DFT results

We ran r²SCAN on trigonal Zr2C (P-3m1) and found that its density is 6.18 g/cm³, its cohesive energy is 7.03 eV/atom and its states at Fermi level is 0.497 per eV per atom.

We ran r²SCAN on orthorhombic InTaO4 (Cmcm) and found that its density is 6.73 g/cm³, its energy above competing phases is 183 meV/atom and its cohesive energy is 6.07 eV/atom.

When trigonal PrIrBr (P-3m1) is calculated with r²SCAN+D4, the density is 7.97 g/cm³, the energy above competing phases is -2 meV/atom and the states at Fermi level is 0.31 per eV per atom.

When rhombohedral Au2Cd3 (R-3m) is calculated with r²SCAN, the density is 12.54 g/cm³, the energy above competing phases is 62 meV/atom, the cohesive energy is 2.17 eV/atom and the states at Fermi level is 0.23 per eV per atom.

When trigonal HfNb2C3 (P-3m1) is calculated with r²SCAN, the density is 9.52 g/cm³, the energy above competing phases is -3 meV/atom, the cohesive energy is 7.81 eV/atom and the states at Fermi level is 0.26 per eV per atom.

When monoclinic Hf2TaN3 (C2/c) (no spin) is calculated with r²SCAN, the density is 14.23 g/cm³, the cohesive energy is 7.43 eV/atom and the states at Fermi level is 0.284 per eV per atom.

We ran r²SCAN on rhombohedral Mg3Rh3Sb (R-3m) and found that its density is 7.01 g/cm³, its energy above competing phases is 41 meV/atom, its cohesive energy is 4.00 eV/atom and its states at Fermi level is 0.46 per eV per atom.

We ran r²SCAN on Ba6PtAu (P-31c) and found that its density is 4.86 g/cm³, its energy above competing phases is 6 meV/atom, its cohesive energy is 3.16 eV/atom and its states at Fermi level is 0.68 per eV per atom.

We ran r²SCAN on tetragonal PrPd2As2 (I4/mmm) and found that its density is 8.67 g/cm³, its energy above competing phases is 28 meV/atom and its states at Fermi level is 0.28 per eV per atom.

When monoclinic CuGa5Se8 (C2) is calculated with r²SCAN, the density is 5.20 g/cm³, the energy above competing phases is 3 meV/atom and the cohesive energy is 3.40 eV/atom.

We ran r²SCAN+U on Ca8Mo15O28(AsO4) (C2) and found that its density is 5.09 g/cm³ and its energy above competing phases is 73 meV/atom.

We ran r²SCAN on hexagonal PdTl (P6_3/mmc) and found that its density is 11.90 g/cm³, its energy above competing phases is 35 meV/atom, its cohesive energy is 3.29 eV/atom and its states at Fermi level is 0.33 per eV per atom.

We ran PBEsol on CoAs (Pnma) and found that its density is 8.65 g/cm³, its energy above competing phases is -71 meV/atom and its states at Fermi level is 0.63 per eV per atom. In the lab, it shows a density of 8.22 g/cm³ (300 K).

When Nb3W(PO4)6 (R3) is calculated with r²SCAN, the density is 3.50 g/cm³, the energy above competing phases is 2 meV/atom and the cohesive energy is 5.91 eV/atom.

When triclinic Co3Ga6Al18F (P1) (no spin) is calculated with r²SCAN, the density is 4.15 g/cm³, the cohesive energy is 3.68 eV/atom and the states at Fermi level is 0.289 per eV per atom.

When orthorhombic Ca2Pt2Zn (Immm) is calculated with r²SCAN+rVV10, the density is 8.64 g/cm³, the energy above competing phases is -31 meV/atom, the cohesive energy is 4.59 eV/atom and the states at Fermi level is 0.40 per eV per atom.

When trigonal LiScTe2 (P-3m1) is calculated with r²SCAN, the density is 4.90 g/cm³, the energy above competing phases is -45 meV/atom and the cohesive energy is 3.93 eV/atom.

We ran r²SCAN+rVV10 on monoclinic C6H5ON2Cl (P2_1/c) and found that its density is 1.65 g/cm³, its energy above competing phases is 268 meV/atom and its cohesive energy is 4.98 eV/atom.

When cubic Ba3InN (Pm-3m) (no spin) is calculated with r²SCAN, the density is 5.17 g/cm³, the cohesive energy is 3.15 eV/atom and the states at Fermi level is 1.311 per eV per atom.

When rhombohedral InSiSe3 (R-3) is calculated with rev-vdW-DF2, the density is 5.02 g/cm³ and the energy above competing phases is -48 meV/atom.

We ran r²SCAN on Ag5Zn8 (I-43m) and found that its density is 8.80 g/cm³, its energy above competing phases is 16 meV/atom, its cohesive energy is 2.04 eV/atom and its states at Fermi level is 0.13 per eV per atom.

We ran optB86b-vdW on trigonal ScInS3 (P3m1) and found that its density is 3.64 g/cm³ and its energy above competing phases is 47 meV/atom.

We ran r²SCAN+U+rVV10 on rhodochrosite (MnCO3) (R-3c) and found that its density is 3.74 g/cm³ and its energy above competing phases is -173 meV/atom. Measurements on it find a density of 3.67 g/cm³ (rhodochrosite).

We ran r²SCAN on BaGa2Se4 (Cccm) and found that its density is 4.78 g/cm³, its energy above competing phases is -37 meV/atom and its cohesive energy is 3.83 eV/atom. In the lab, BaGa2Se4 (Cccm) shows a density of 4.78 g/cm³ (SrAl2Se4 type, directly measured density).

When tetragonal Hf3Tc2Pt (P4/mmm) is calculated with r²SCAN, the density is 14.67 g/cm³, the energy above competing phases is -11 meV/atom, the cohesive energy is 7.03 eV/atom and the states at Fermi level is 0.26 per eV per atom.

When rhombohedral Rb2Sn(SeO4)2 (R-3m) is calculated with r²SCAN, the density is 4.56 g/cm³, the energy above competing phases is 184 meV/atom and the cohesive energy is 3.76 eV/atom.

When rhombohedral Bi2SnTe4 (R-3m) is calculated with r²SCAN+rVV10, the density is 7.33 g/cm³, the energy above competing phases is -4 meV/atom and the cohesive energy is 2.93 eV/atom. Measurements on Bi2SnTe4 (R-3m) find a density of 7.49 g/cm³ (trigonal, calculated from lattice parameters).

When kesterite-type Ag2ZnGeS4 is calculated with r²SCAN+rVV10, the density is 4.73 g/cm³, the energy above competing phases is -10 meV/atom and the cohesive energy is 3.52 eV/atom. As measured, Ag2ZnGeS4 (tetragonal) has a density of 4.6799 g/cm³ (calculated from X-ray lattice parameters).

When antiperovskite Sc3SnC is calculated with r²SCAN, the density is 4.77 g/cm³, the energy above competing phases is -123 meV/atom, the cohesive energy is 5.49 eV/atom and the states at Fermi level is 0.51 per eV per atom.

We ran r²SCAN on monoclinic KYSiS4 (P2_1) and found that its density is 2.72 g/cm³, its energy above competing phases is -37 meV/atom and its cohesive energy is 4.70 eV/atom.

When orthorhombic NbFeAl (Cmcm) is calculated with r²SCAN, the density is 6.68 g/cm³, the energy above competing phases is 6 meV/atom, the cohesive energy is 5.20 eV/atom and the states at Fermi level is 0.89 per eV per atom.

We ran r²SCAN on orthorhombic Pd4SnSb (Pnma) and found that its density is 10.74 g/cm³, its energy above competing phases is 13 meV/atom, its cohesive energy is 4.18 eV/atom and its states at Fermi level is 0.25 per eV per atom.